Computed values

interstitial C at the coincidence interface of tetragonal MoSi2(110) with O-terminated α-quartz SiO2(0001), A = 1.59 nm² per solute, coincidence lattice of 9:7 surface meshes, azimuthal rotation 19°, SiO$_2$ strained by 4.4% and 4%; GGA-PBEsol (remark: not checked against measurements; an idealized interface, with no sites tried inside the SiO2; the partner has distorted); lowest segregation energy relative to an interstitial site in bulk MoSi$_2$ (negative = favored): -4.16 eV